Calculated properties

r2SCAN run on In₃O₃Sc (Cm, No. 8) finished: magnetic moment = 0.0 μB/atom
r2SCAN+rVV10 run on CuGe₂O₅ (Pmma, No. 51) finished: magnetic moment = 0.0 μB/atom